Within r2SCAN, an In atom (bonded to 5 O; 3.25 Å from the defect) at interstitial H (charge -1; as a hydroxyl; nearest metals Ga at 2.4 Å, In at 2.6 Å, Ga at 2.7 Å, Zn at 2.8 Å and In at 3.3 Å) in InGaZnO4 in the amorphous phase (remark: such values missed their lab check, which had only other elements; a learned potential made the glass; it may ionize in a larger cell; metals trap two of the electrons, and in HSE06 such forms are almost never as stable as charge +1) is found to have a C_Q(¹¹⁵In) of 142 MHz and a quadrupole asymmetry parameter η of 0.20.